A C atom (in C5HF6O2; bonded to 3 F and C; one of 2 alike) of reacted hexafluoroacetylacetone (enol) (split into C5HF6O2 (on In) and H (on O)) on fluorinated bixbyite-type In2O3(111) with 3.4 F atoms/nm² in bridge sites (surface coverage 0.56 nm⁻²) was studied in r2SCAN+rVV10 (remark: other products may be lower), where its min. C-F bond distance equals 1.33 Å, its maximum C–F bond length equals 1.35 Å, its C–C bond length equals 1.54 Å and its z − z(top heavy atom of the adsorbate-free surface) equals 2.5 Å.